DFT results

Within WC, Zn4S3Se (space group P3m1, No. 156) (biaxial ε_∥ = +1.5%, (0001) plane) is found to have a V/N of 20.3 Å^3/atom.

Co4GeSi3 (space group R3, No. 146) (biaxial ε_∥ = -1.5%, (0001) plane) was studied in r2SCAN meta-GGA, where its lattice constant a equals 6.160 Å, its c lattice constant equals 7.807 Å, its ρ equals 7.623 g/cc, its mean nearest-neighbour (NN) spacing equals 2.294 Å, its minimum first-shell distance around Ge equals 2.355 Å and its d_max from Ge to its first coordination shell equals 2.735 Å.

Within PBE+U, scheelite-type lutetium orthovanadate (space group I4_1/a, No. 88) is found to have a hole effective mass (harmonic mean over directions) of 2.044 m_e.

KAlZr2O6 (space group Amm2, No. 38) was studied in DFT (PBEsol), where its lattice constant a equals 7.247 Å, its b-axis length equals 5.680 Å, its c lattice constant equals 8.748 Å, its ρ equals 3.177 g/cc and its mean nearest-neighbour (NN) spacing equals 1.962 Å.

Within DFT (PBEsol), GeSiN2O (space group Cc, No. 9) (biaxially strained by +3% in the (010) plane, cell otherwise fixed) is found to have a mean nearest-neighbour (NN) spacing of 1.715 Å, a minimum first-shell distance around Si of 1.642 Å and a d_max from Si to its first coordination shell of 1.758 Å.

zirconium titanate (ZrTiO4) (space group C2/m, No. 12) was studied in DFT (PBE), where its electron effective mass m* equals 1.83 m_e.

Li4SrCS (space group P-6m2, No. 187) was studied in SevenNet-l3i5 (machine-learned potential) (remark: without LO-TO splitting), where its highest Γ-point phonon frequency equals 532 1/cm.

Within DFT (PBE), NaLiHg (space group P-6m2, No. 187) (keeping the NaAuHg lattice) is found to have an elastic constant C13 of 14.07 GPa, an elastic constant C33 of 25.93 GPa, an elastic constant C44 of 6.47 GPa, a VRH Poisson's ratio of 0.325, an aggregate compressional wave velocity V_P of 2.432 km/s and a shear sound speed (polycrystalline) of 1.239 km/s.

CeZrNi4 (space group F-43m, No. 216) (biaxial ε_∥ = -3%, (001) plane) was studied in PET-OMat-S (machine-learned potential), where its V/N equals 14.5 Å^3/atom.

WMo3SeTe7 (space group P3m1, No. 156) (biaxial ε_∥ = -1.5%, (0001) plane) was studied in rVV10, where its hole effective mass (harmonic mean over directions) equals 1.687 m_e, its energy relative to the unstrained structure equals 5.394 meV/atom and its average in-plane stress (σ_xx + σ_yy)/2 (tensile > 0) equals -2.272 GPa.

PbAs2Nb2O9 (space group I4/mmm, No. 139) was studied in MACE-MPA-0+D3(BJ) (machine-learned potential), where its ΔH_f equals -1.92 eV/atom.

Within DFT (PBE), GeSc2Se2Te2 (space group I-4m2, No. 119) is found to have a V/N of 26.5 Å^3/atom.